Calculated properties

With HSE06-D3(BJ)//r²SCAN+rVV10, we obtain for the reaction O-H* + Ga(NEt2)3 → O-Ga(NEt2)2* + HNEt2 (first ligand exchange) on hydroxyl-covered β-Ga2O3(010) surface bearing 5.8 terminal and 5.8 bridging OH groups nm⁻² (1.37 nm² simulation cell) (remark: r2SCAN+rVV10 missed its lab check on barriers; other bonds change too; the path ends above the lowest product, and the step's own rise may be far lower) an overall energy barrier including desorption (largest rise from any state to a later one) of 1.79 eV.
Calculations on the ligand transfer F* + TiCl4 → Cl* + TiFCl3, which hands Cl to the added Zn atom (originally bonded to 5 F) on (110) ZnF2 with one additional ZnF2 unit (in-plane supercell area: 1.65 nm2) with r²SCAN+rVV10 (remark: this method missed its lab check on barriers; a higher saddle may lie on the way; a lower path may exist; a more strongly bound state lies off this path; the product has a lower form; the saddle may be that of another motion) yield an overall barrier including desorption (largest rise from any state to a later one) of 1.58 eV.
With BEEF-vdW on rescaled rev-vdW-DF2 geometries, we obtain for inward diffusion of N at the ferromagnetic Co(0001) surface (weakest-bound of 2 N adatoms per supercell (4.2 atoms/nm²), from its preferred subsurface site in the top 2.15 Å to its preferred site 2.15 to 4.3 Å below the surface, others still adsorbed) (remark: not checked against measurements) an overall classical barrier height (ZPE excluded) of 1.41 eV.
With ωB97M-V//r²SCAN+rVV10, we obtain for the ligand transfer F* + HCOOH → HCOO* + HF, which hands HCOO to a top Hf atom (originally bonded to 6 F) on HfF4(100) facet (in-plane supercell area: 1.52 nm2) (remark: r2SCAN+rVV10 missed its lab check on barriers; the product has a lower form) an overall barrier including desorption (largest rise from any state to a later one) of 1.70 eV.
Calculations on the reaction O-H* + SnMe(NMe2)3 → O-SnMe(NMe2)2* + HNMe2 (first ligand exchange) on hydroxylated rutile SnO2(110) with 4.7 terminal OH and 4.7 μ-OH per nm² (1.29 nm² simulation cell) with RPBE//r²SCAN+rVV10 (remark: r2SCAN+rVV10 missed its lab check on barriers; no saddle was found; sensitive to the slab's thickness; the barrier from the intact adsorbed state is unknown) yield an overall energy barrier including desorption (largest rise from any state to a later one) of 0.00 eV.
With HSE06-D3(BJ)//r²SCAN+rVV10, we obtain for the reaction N-AlMeCl* + H → N-AlMe* + HCl (ligand's removal by a hydrogen atom; following N-H* + AlMe2Cl → N-AlMeCl* + CH4; the grafted Al is bonded to one N and one NH2 of the surface) on AlN(10-10) slab whose top Al atoms each carry one NH2 and whose top N atoms each carry one H (computational cell spanning 0.93 nm^2) (remark: not checked against measurements; a lower path may exist; includes a rearrangement after desorption; no saddle was found) an overall energy barrier including desorption (largest rise from any state to a subsequent one) of 1.42 eV.
With ωB97M-V//r²SCAN+rVV10, we obtain for the ligand transfer F* + TiCl4 → Cl* + TiFCl3, which hands Cl to a top Ga atom (originally bonded to 3 N and 3 F) on GaN(0001) with three F for every four top Ga atoms (in-plane supercell area: 1.40 nm2) (remark: r2SCAN+rVV10 missed its lab check on barriers; a higher saddle may lie on the way; a lower path may exist; a more strongly bound state lies off this path; other bonds change too; the polar slab has an unscreened field; the saddle may be that of another motion) an overall barrier including desorption (largest rise from any state to a later one) of 1.96 eV.
Calculations on inward diffusion of B at the TiN(100) surface (1.4 B atoms/nm², from its most stable site on the surface to that up to 2.15 Å deep) with rev-vdW-DF2 (remark: not checked against measurements; magnetic, but relaxed without spin; the highest saddle may be that of a move along the surface; the saddle leads to a state with a displaced host atom) yield an overall classical barrier height (ZPE excluded) of 2.64 eV, a ZPE correction to E_a of 0.01 eV and a pre-exponential factor at 300 °C of 2.4e+12 s⁻¹.